## ordered Hf₀.₅Zr₀.₅O₂ in Pc, carbon–carbon complex (CO–CO), polar orthorhombic phase with Hf and Zr ordered in alternate (001) planes, defect charge -1, S = 1/2, on the O site having 2 Hf + 2 Zr neighbours at a mean 2.19 Å and the O site having 2 Hf + 2 Zr neighbours at a mean 2.19 Å, roughly C1 symmetry
r²SCAN on HSE06 geometries results
remark: this charge is never the stable one
net spin on all the C atoms: 0.60 electrons
net spin on all the Hf atoms: 0.25 electrons
net spin on all the O atoms: 0.14 electrons
net spin on all the Zr atoms: 0.02 electrons

## InN (0001) growth surface, 2×2, with N adatoms and H surface coverage, reaction GaH(g) → GaH* (adsorption of a growth species), A = 1.30 nm² per surface cell
HSE06-D3(BJ)//r²SCAN+rVV10 results
remark: not checked against measurements; a bond of the slab itself opens
adsorption energy (negative if bound): -2.75 eV

## SiO2 on 4H-SiC(11-20), O atom (bonded to 2 Si at 1.61 to 1.62 Å with an angle of 116°; 4.1 Å from the defect's centre; 1.4 Å into the amorphous SiO2 from the interface) at Si on C's site (charge 0; 2.0 Å into the 4H-SiC from the interface) in a stack
PBEsol ΔSCF on HSE06 geometries results
remark: atoms' shifts narrowly missed their lab check; one small model of the interface
core-level O 1s binding-energy shift (relative to the mean line inside the amorphous SiO2 without the defect): -0.86 eV
initial-state part of the O 1s shift (relative to the mean line inside the amorphous SiO2 without the defect): -0.25 eV
final-state (screening) part of the O 1s shift (relative to the mean line inside the amorphous SiO2 without the defect): -0.61 eV

## gallium arsenide (GaAs) in F4̄3m, Li interstitial at the As-core 90° Shockley partial dislocation, Burgers vector 1/6⟨112⟩, line along ⟨110⟩, glide plane (111), core structure: glide set, with the double-period reconstruction, one defect per 16.0 Å of line
dielectric-dependent r²SCAN hybrid on r²SCAN geometries results
remark: the same calculation in r2SCAN missed its lab check in Si; the core shifts or is rebuilt, so it depends on the defects' spacing; includes the potential of a charged line, which depends on the cell
binding energy to the dislocation (positive if they attract, Fermi level at mid-gap, charge -3 at the core and +1 in the bulk): 0.51 eV

## OH-terminated α-cristobalite SiO₂(101) with 4.9 single Si-OH groups per nm², band of the torsion of OH bonded to Mo (one mode per cell) at the reacting site before the step O-MoCl3(OH)* + H2O → O-MoCl2(OH)2* + HCl (earlier: MoCl5 binds at O-H and loses Cl as HCl, then H2O replaces the grafted group's Cl with OH, releasing HCl), in-plane cell area of 1.6 nm²
DFT-PBEsol results
remark: such values missed their lab check in r2SCAN+rVV10; less sure, as it couples to atoms that were held
harmonic wavenumber: 875 cm-1

## extra Sc atom in methyl-doped organosilicate glass (SiCOH) at one CH3 to three Si, charge state 0, averaged over the lowest-energy site in each cell
DFT-r2SCAN results
remark: not checked against measurements; the glass is a bond-switching model
solution energy (against bulk Sc): 1.03 eV
solution energy (against a free Sc atom): -2.98 eV

## AlCl₂F adsorbed on Al-terminated D023-ZrAl₃(110)
r²SCAN+rVV10//rev-vdW-DF2 results
remark: the same calculation in rev-vdW-DF2 missed its lab check on binding energies
harmonic free energy of adsorption at 10 Pa (200 °C): -1.16 eV
harmonic free energy of adsorption at 10 Pa (300 °C): -0.90 eV
harmonic free energy of adsorption at 10 Pa (400 °C): -0.64 eV

## MoSi2 in I4/mmm, cleavage through a sheet of interstitial B in the (001) plane, C11b structure, 2.44 B per nm² or 1 per 4 primitive cells of the plane, neutral cell, cut between atomic planes 1.33 Å apart, with Si outermost on both sides
r²SCAN+rVV10 on r²SCAN geometries results
remark: not checked against measurements
change in the rigid work of separation per B atom (from the pure crystal's): -1.85 eV
peak traction (in rigid separation, estimated at r2SCAN's peak opening): 33.2 GPa
relative change in the peak traction (from the pure crystal's, estimated at r2SCAN's peak opening): -8.7 %

## the gas-phase silylation SiF4 + Si2Cl6 → SiCl3SiF3 + SiCl3F
PBE0-D3(BJ)//ωB97X-D3(BJ) results
remark: not checked against measurements
activation enthalpy at 298 K (from separated reactants, singlet path): 293.6 kJ/mol

## gaseous S(NMe2)2, name: bis(dimethylamido)sulfur
ωB97X-D3(BJ) results
zero-point energy: 4.552 eV

## amorphous InGaO_x (In/Ga = 1/1), O atom (bonded to 3 In and 1 Ga; 3.61 Å from the defect) at an O vacancy holding one H (charge +1; as H on metal; the missing O was bonded to 2 In and 2 Ga; nearest metals Ga at 1.6 Å, In at 2.2 Å, In at 2.3 Å, Ga at 2.6 Å and Ga at 3.6 Å)
DFT-r2SCAN results
remark: not checked against measurements; a learned potential made the glass; without the cell's charged background, about 0.2 eV higher per unit of positive charge; with the core hole its sign may differ
initial-state O 1s binding-energy shift (relative to its element's mean in the defect-free film): 0.29 eV
initial-state O 1s binding-energy shift (relative to the same atom without the defect): -0.13 eV

## rearranged F,NH-containing a-Si₃N₄ surface after adsorption of 6.9 HF molecules per nm², surface area of 1.16 nm² per cell
r²SCAN+rVV10 results
remark: a rebuilt layer, which a real surface needn't reach; one patch of a glass that a learned potential made
mean Bader charge before the modification (surface Si bonded to 1 F of the added atoms): 3.23 e
mean Bader charge after the modification (surface Si bonded to 1 F of the added atoms): 3.28 e
mean length of the intact back bonds to N before the modification (surface Si bonded to 1 F of the added atoms): 1.716 Å
mean length of the intact back bonds to N after the modification (surface Si bonded to 1 F of the added atoms): 1.712 Å

## aluminum arsenide (AlAs) in F4̄3m, substitutional C on the As site at the As-core 30° Shockley partial, Burgers vector 1/6⟨112⟩, line along ⟨110⟩, glide plane (111), core structure: glide set, with its core atoms paired along the line, one defect per 16.1 Å of line
HSE06 on r²SCAN geometries results
remark: not checked against measurements
most stable charge state (at the core, Fermi level at mid-gap): -1 e
most stable charge state (in the bulk, Fermi level at mid-gap): -1 e

## silicon (100) surface in the 2×1 reconstruction with one fluorine atom bonded to each dimer atom, surface F atom (bonded to Hf of the adsorbate; 0.7 Å above the adsorbate-free surface's top heavy atom) beside reacted HfCp(NMe2)3 (split into C9H17FHfN2 (with F from the slab, with no bond to the surface) and C2H6N (on Si)), adsorbed at a surface density of 0.85 × 10¹⁴ per cm²
r²SCAN ΔSCF on r²SCAN+rVV10 geometries results
remark: its lab check passed, but had no case like this; other products may be lower
core-level F 1s binding energy (from the vacuum level of the adsorbate-free surface, calibrated to one measured line): 689.91 eV

## bare Si0.5Ge0.5(100), with buckled dimers (p(2×2)), intact adsorbed MoO2Cl2, coverage 0.82 per nm²
r²SCAN on r²SCAN+rVV10 geometries results
remark: one random arrangement of the alloy; at best metastable, as a reacted form is lower
shift of the vacuum level by the adsorbate (relative to the adsorbate-free surface): 0.21 eV

## the first transition state in the aqueous cleavage of the Si-O bond of Si(NH2)(OH)2-OSiH3 (a cluster model of silicon oxynitride) by HF with H3PO4, 3 further explicit waters, etchant at 1 mol/L, its parts already together, associative path; at this point: Si-F forms
B3LYP-D4/C-PCM results
Si-O distance (bond to the leaving group): 1.605 Å
magnitude of the imaginary frequency: 55 cm-1
Si-F distance (forming bond): 2.629 Å
angle between the forming bond and the bond to the leaving group: 84 degrees

## HCl/anatase-TiO₂(101) (coverage 7.8 nm⁻², clean starting surface), removal of one surface atom as TiCl4(g), surface area of 1.16 nm² per cell
r²SCAN+rVV10 results
remark: not checked against measurements; a rebuilt layer, which a real surface needn't reach; an upper bound
removal energy (at the easiest site found, with any ligands taken from the surface): 2.55 eV

## bixbyite Y₂O₃(111) after fluorination to 3.1 bridging F atoms per nm², etch step *YF + *O + HF(g) + HF(g) → *YF-F + *O-H + HF(g) (HF splitting its H-F bond over YF and O, with a second HF as the proton's relay), at a site with one Y that starts bonded to O at 2.21, O at 2.27, O at 2.30, O at 2.32, O at 2.34 and F at 2.40 Å, 1.94 nm² cell
rev-vdW-DF2//r²SCAN+rVV10 results
remark: not checked against measurements; no saddle was found
overall barrier (largest rise from any state to a later one, desorption included): 0.71 eV

## bare monoclinic HfO2(-111), Si atom (in SiH3; bonded to 3 H, and to O of the surface) of reacted SiH3Cl (split into SiH3 (on O) and Cl (on Hf)), coverage 0.76 per nm²
HSE06 ΔSCF on r²SCAN+rVV10 geometries results
remark: not checked against measurements; other products may be lower
core-level Si 2p3/2 binding-energy shift (relative to Si bonded to 3 H and Cl in gaseous SiH3Cl): -1.43 eV

## short-circuited Ru(0001)/HfO₂(100)/Ru(0001) capacitor with a tetragonal (P42/nmc) film, 8 cation planes thick, clamped to the polar phase's lattice, pseudocubic indices, fourfold axis in the plane along the polar phase's long axis, hcp Ru strained to fit the film, abrupt single-domain model
LDA on r²SCAN+rVV10 geometries results
remark: not checked against measurements; the electrode is strained by up to 6.4%; the film's middle turned polar
out-of-plane electric field in the film (magnitude): 2.2 MV/cm

## reaction SiH₃CH₃* → CH₃* + SiH₃* on Co/Si-terminated CoSi(100) precovered with 3.4 CO per nm², in-plane cell area 1.17 nm²
optB88-vdW//rev-vdW-DF2 results
remark: the same calculation in rev-vdW-DF2 missed its lab check on clean surfaces' barriers; the clean surface was searched harder than the layer; the clean surface's value is doubtful
energy of the transition state less that on the clean surface, both relative to the gas: 0.01 eV

## amorphous oxide with a metal composition of In:Ga:Zn = 2:1:2, Zn atom (bonded to 4 O; 3.88 Å from the defect) at interstitial H (charge -1; as a hydroxyl; nearest metals Zn at 2.6 Å, Zn at 2.7 Å, In at 2.7 Å, Ga at 3.0 Å and Zn at 3.2 Å)
DFT-r2SCAN results
remark: such values missed their lab check; a learned potential made the glass; it may ionize in a larger cell; metals trap two of the electrons, and in HSE06 such forms are almost never as stable as charge +1; includes a lasting rearrangement of the glass
quadrupole coupling C_Q of ⁶⁷Zn: 34.9 MHz
field-gradient asymmetry η: 0.03

## 3C-SiC, aluminum–aluminum complex (AlSi–AlSi), 3C polytype, charge -1, spin 1/2, about C2v symmetry, nucleus: Al with 4 C at 1.96 to 2.01 Å, part of the defect, 2.01 Å from the atom with the most spin, mean of 2 alike
DD-PBE0 on HSE06 geometries results
remark: the isotropic part lacks core polarization
isotropic ²⁷Al hyperfine coupling a: -24.8 MHz
axial ²⁷Al hyperfine coupling b (A∥ = a + 2b): 8.65 MHz

## amorphous GaZnO_x (Ga/Zn = 1/1), Zn atom (bonded to 4 O; 3.88 Å from the defect) at an O vacancy with one H 2.2 Å away (charge -1; as H on metal; the missing O was bonded to 1 Ga and 3 Zn; the metals nearest to the vacant site are Zn at 1.5 Å, Zn at 1.9 Å, Zn at 2.1 Å, Ga at 2.3 Å and Ga at 3.4 Å)
HSE06 on r²SCAN geometries results
remark: such values missed their lab check; a learned potential made the glass; the structure isn't a minimum in HSE06; metals trap two of the electrons
quadrupole coupling C_Q of ⁶⁷Zn: 14.6 MHz